Calculated properties

Within r2SCAN, the (110) surface of GdPt4In in F-43m (ending in half a plane of Pt over GdPt2In) is found to have a moment within spheres of topmost atoms (Gd) of 7.02 μB.
The (001) surface plane of orthorhombic manganese cobalt boride MnCoB3 in Cmcm (top layer MnCoB3, then MnCoB3) was studied in r2SCAN, where its moment within spheres of topmost atoms (Mn) equals 2.95 μB and its moment within spheres of topmost atoms (Co) equals 1.16 μB.
The (001) surface plane of monoclinic gallium aluminum vanadium oxide Ga2AlVO6 in C2/c (top layer O, then 2 O) was studied in r²SCAN+U, where its moment within spheres of topmost atoms (V) equals 1.38 μB.
The (111) surface plane of cubic silver chromium sulfide AgCr2S4 in Fd-3m (top layer half a plane of Cr, then Ag) was studied in r2SCAN, where its moment within spheres of topmost atoms (Cr) equals 2.79 μB.
Within r2SCAN, the (211) surface plane of orthorhombic Ca-Y-In compound CaY3In2 in Pmma (top layer YIn, then CaY) is found to have a moment within spheres of topmost atoms (Y) of 0.21 μB.
The (103) surface plane of tetragonal barium iron arsenide BaFe2As2 in I4/mmm (top layer Fe, then As) was studied in r2SCAN, where its moment within spheres of topmost atoms (Fe) equals 2.95 μB.
Within r²SCAN+U, the (110) surface of K2NaMoF6 in Fm-3m (ending in 2 F over K2NaMoF2) is found to have a moment within spheres of topmost atoms (Mo) of 1.66 μB.
Within r2SCAN, the (0001) surface plane of trigonal strontium zinc palladium fluoride SrZnPdF6 in P312 (top layer half a plane of ZnPd, then 3 F) is found to have a moment within spheres of topmost atoms (Pd) of 0.00 μB.